- the gas-phase reaction PMe2(OH) → PMe2 + OH: a collision-limit estimate on CCSD(T)//PBE0-D3(BJ) (remark: not checked against measurements) upper bound on log10(k∞/s⁻¹) at 200 °C -26.1, upper bound on log10(k∞/s⁻¹) at 300 °C -18.4, upper bound on log10(k∞/s⁻¹) at 400 °C -13.0
- the gas-phase reaction Rh(allyl)(chd) → Rh(chd) + allyl, chd: 1,3-cyclohexadiene: a collision-limit estimate on PBE0-D3(BJ) (remark: not checked against measurements; a structure keeps a stray imaginary mode) upper bound on log10(k∞/s⁻¹) at 200 °C -16.8, upper bound on log10(k∞/s⁻¹) at 300 °C -10.3, upper bound on log10(k∞/s⁻¹) at 400 °C -5.8
- the gas-phase reaction [CdCl2]2 → 2 CdCl2: a collision-limit estimate on r²SCAN-D4//PBE0-D3(BJ) (remark: not checked against measurements) upper bound on log10(k∞/s⁻¹) at 200 °C 5.9, upper bound on log10(k∞/s⁻¹) at 300 °C 7.7, upper bound on log10(k∞/s⁻¹) at 400 °C 9.0
- gas-phase reaction BrF3 → BrF2 + F: a collision-limit estimate on ωB97M-V//PBE0-D3(BJ) (remark: not checked against measurements) upper bound on log10(k∞/s⁻¹) at 200 °C -8.6, upper bound on log10(k∞/s⁻¹) at 300 °C -4.1, upper bound on log10(k∞/s⁻¹) at 400 °C -1.0
- gas-phase reaction GaCl2(acac) → GaCl(acac) + Cl, acac: acetylacetonato: a collision-limit estimate on CCSD(T)//PBE0-D3(BJ) (remark: not checked against measurements) upper bound on log10(k∞/s⁻¹) at 200 °C -31.1, upper bound on log10(k∞/s⁻¹) at 300 °C -22.6, upper bound on log10(k∞/s⁻¹) at 400 °C -16.7
- the gas-phase reaction MnCl2 → MnCl + Cl: a collision-limit estimate on r²SCAN-D4//PBE0-D3(BJ) (remark: not checked against measurements) upper bound on log10(k∞/s⁻¹) at 200 °C -31.9, upper bound on log10(k∞/s⁻¹) at 300 °C -23.4, upper bound on log10(k∞/s⁻¹) at 400 °C -17.4
- gas-phase reaction AlMe2Cl(CO) → AlMe2Cl + CO: a collision-limit estimate on ωB97M-V//PBE0-D3(BJ) (remark: not checked against measurements; at the collision or kT/h limit) upper bound on log10(k∞/s⁻¹) at 200 °C 13.0
- gas-phase reaction Ca(NMe2)2 → Ca(NMe2) + NMe2: a collision-limit estimate on r²SCAN-D4//PBE0-D3(BJ) (remark: not checked against measurements) upper bound on log10(k∞/s⁻¹) at 200 °C -8.0, upper bound on log10(k∞/s⁻¹) at 300 °C -3.3, upper bound on log10(k∞/s⁻¹) at 400 °C 0.0